First-principles data

| formula | symmetry | system | method | result |
|---|---|---|---|---|
| ordered Sc<sub>0.2</sub>In<sub>0.4</sub>Al<sub>0.4</sub>N | C2/m, no. 12 | - | PET-OMat-S (machine-learned potential) | formation energy -0.65 eV per atom |
| TiPtS<sub>2</sub>Se<sub>2</sub> | Pm, no. 6 | - | PBE+D3(BJ) | shear modulus (Hill average) 29.01 GPa; Young's modulus (Hill average) 71.95 GPa; Poisson's ratio (Hill average) 0.240 |
| WMoAgAl<sub>5</sub> intermetallic | P4/mmm, no. 123 | - | EAM (force field) | bulk modulus 64 GPa |
| HgZnCl4 | - | sheet, +0.75% uniaxial strain in its plane, at right angles to a shortest lattice vector | HSE06@PBE | theoretical band gap 3.81 eV |